{"formula": "Sn2TaS6", "sg": "R-3", "xc": "rVV10", "lowest optical phonon at the zone centre (negative if imaginary) [cm⁻¹]": -62.12}